Computed values

bis(ethylcyclopentadienyl)ruthenium(II) on the clean Pd(111) surface, coverage 0.95 × 10¹⁴ cm⁻², molecular state by rev-vdW-DF2 (remark: partly dissociated, with a bond stretched by over 18%) => shortest adsorbate–surface Ru–Pd distance 2.52 Å